Calculated properties

Within DFT-r2SCAN, the AuNb–Al2O3 interface (remark: a learned potential made the glass; this method failed a lab check: effective work function on HfO₂) is found to have an EWF of 4.45 eV. Within r²SCAN with hybrid band edges, the LaPO4/GaN insulator-semiconductor interface (remark: a learned potential made the glass) is found to have a hole barrier height of 1.06 eV. Within r²SCAN+rVV10 with HSE06 band edges, ZnS(110) [F-43m] on top of CsS(101) [Immm], coincidence cell 2 is found to have a VBO (ZnS − CsS) of -0.135 eV and a CBO (ZnS − CsS) of 0.565 eV. Within DFT-r2SCAN, PtSn3O8 (P2/m) is found to have a ΔE_f of -1.5 eV atom⁻¹.